Simulation summary

[r2SCAN+rVV10] Aurivillius-phase strontium bismuth tantalate in Cmc21, No. 36 (remark: or more): electron mass in the heaviest direction = 50 mₑ